Simulation summary

According to rev-vdW-DF2, HCOOH on Ru(0001) with 11.8 preadsorbed F atoms per nm² (surface cell area 1.02 nm²) (remark: this method missed its lab check on clean surfaces) has a chemisorption or physisorption energy (negative if bound) of -1.35 eV and an adsorption energy relative to that on the clean surface (positive = destabilized) of -0.51 eV.
According to rev-vdW-DF2, GaEt3 adsorbed on bare θ-TaN(0001), ending in Ta (molecularly adsorbed at 1.12 per nm²) (remark: the same calculation in r2SCAN+rVV10 missed its lab check; the surface is metastable, as it has a lower form; at best metastable, as a reacted form is lower in r2SCAN+rVV10) has an E<sub>slab</sub>+ads − E<sub>slab</sub> − E<sub>ads</sub>,free of -2.56 eV.
At the rev-vdW-DF2 level, I adatom on the Ni-terminated (100) facet of δ-Ni<sub>2</sub>Si, with lattice parameters b < a < c and 2.9 PF<sub>3</sub> per nm² preadsorbed (surface cell area 1.05 nm²) (remark: this method missed its lab check on clean surfaces) shows a chemisorption or physisorption energy (negative if bound) of -2.90 eV and an adsorption energy relative to that on the clean surface (positive = destabilized) of 0.21 eV.
According to RPBE//rev-vdW-DF2, Ti(N(CH3)2)2Cl2 adsorbed on Al-terminated γ-TiAl(110) precovered with 7.3 Cl per nm² (surface cell area 1.37 nm²) (remark: the same calculation in rev-vdW-DF2 missed its lab check on clean surfaces; the surface itself rearranges; the layer rearranges into a lower form than its reference; the layer has a lower arrangement that the search missed; the search may have missed a lower arrangement of the layer; may include a further rebuilding of the surface; the layer is metastable) has a chemisorption or physisorption energy (negative if bound) of 0.19 eV.